- Sc$_{8}$SbTe$_{3}$ (Pm): DFT-r2SCAN elastic constant (C44) 60.5 GPa, elastic constant (C55) 42.0 GPa, elastic constant (C66) 53.1 GPa, elastic constant (C15) -0.1 GPa, elastic constant (C25) -0.1 GPa, elastic constant (C35) 0.6 GPa
- GaAgY$_{2}$ (Fm$\bar{3}$m): DFT-r2SCAN elastic constant (C11) 114 GPa, elastic constant (C12) 51.9 GPa, elastic constant (C44) 39.6 GPa
- ordered La$_{3}$PTe$_{0.5}$Se$_{1.5}$ (C2/m): r2SCAN+rVV10 elastic constant (C11) 164 GPa, elastic constant (C12) 23.9 GPa, elastic constant (C13) 29.2 GPa, elastic constant (C22) 124 GPa, elastic constant (C23) 70.4 GPa, elastic constant (C33) 116 GPa
- C$_{12}$H$_{12}$CaN$_{2}$O$_{8}$ (P2$_{1}$/c): r2SCAN+rVV10 elastic constant (C44) 16.1 GPa, elastic constant (C55) 13.7 GPa, elastic constant (C66) 9.1 GPa, elastic constant (C15) 1.3 GPa, elastic constant (C25) 5.0 GPa, elastic constant (C35) 9.6 GPa
- CuPtIrZr (Pmmm): DFT-r2SCAN elastic constant (C44) 132 GPa, elastic constant (C55) 107 GPa, elastic constant (C66) 101 GPa
- CdNi$_{3}$N (Pm$\bar{3}$m): DFT-r2SCAN elastic constant (C11) 322 GPa, elastic constant (C12) 144 GPa, elastic constant (C44) 65.4 GPa
- Ni$_{5}$Mn (Amm2): DFT-r2SCAN elastic constant (C44) 86.4 GPa, elastic constant (C55) 62.8 GPa, elastic constant (C66) 72.0 GPa
- V4CrFe (C2/m): DFT-r2SCAN elastic constant (C11) 282 GPa, elastic constant (C12) 59.2 GPa, elastic constant (C13) 76.3 GPa, elastic constant (C22) 281 GPa, elastic constant (C23) 56.7 GPa, elastic constant (C33) 291 GPa